compound & space group & method & electron effective mass [m_e] \\
\hline
Cs$_3$CuCd$_2$F$_9$ & No. 12 & r2SCAN meta-GGA & 8.80 \\
Rb$_3$Au$_2$I & No. 139 & r2SCAN meta-GGA & 0.56 \\
KHg2UCl6 & Fm-3m & r2SCAN+U & 19.00 \\
NH$_4$Sb$_4$F$_{13}$ & No. 82 & r2SCAN meta-GGA & 2.00 \\
Y$_2$W$_2$O$_7$ & No. 12 & r2SCAN+U & 3.30 \\
BaNpO$_2$(PO$_4$)·H$_2$O & No. 14 & r2SCAN meta-GGA & 32.00 \\
C$_2$H$_8$Cl$_2$CoN$_4$S$_2$ & No. 9 & r2SCAN+rVV10 & 12.00 \\
C$_{22}$H$_{20}$Mn$_2$N$_4$O$_{12}$P$_2$ & No. 2 & r2SCAN+rVV10 & 13.00 \\
Na$_2$AgBr$_2$Cl & No. 139 & r2SCAN+rVV10 & 0.36 \\
Ca$_4$SeS$_3$ & No. 13 & r2SCAN meta-GGA & 0.42 \\
K$_2$NaFeH$_6$ & No. 15 & r2SCAN meta-GGA & 7.30 \\
MnO(SO$_4$) & No. 62 & r2SCAN+U & 1.40 \\
Sr$_4$SbAsI$_2$ & No. 10 & r2SCAN+rVV10 & 0.42 \\
C$_2$H$_3$KN$_{10}$O$_3$ & No. 14 & r2SCAN+rVV10 & 19.00 \\
K2SrCeTe4 & P2/m & r2SCAN+rVV10 & 32.00 \\
Sr$_3$CaRu$_2$O$_9$ & No. 14 & r2SCAN meta-GGA & 3.70 \\
PrSeF & No. 129 & r2SCAN meta-GGA & 0.40 \\
Na$_3$Tl$_3$VCl$_8$ & No. 166 & r2SCAN+U+rVV10 & 0.64 \\
Lu2FeS4 & Fd-3m & r2SCAN meta-GGA & 1.30 \\
SrHgBr$_4$ & No. 88 & r2SCAN+rVV10 & 0.37 \\
Cs$_2$CaNb$_2$O$_7$ & No. 139 & r2SCAN meta-GGA & 0.49 \\
Cs$_3$LiNp$_3$S$_8$ & No. 166 & r2SCAN+rVV10 & 41.00 \\
perovskite CoInO$_3$ & No. 62 & r2SCAN+U & 1.40 \\
Mg$_2$HfS$_4$ & No. 91 & r2SCAN meta-GGA & 0.74 \\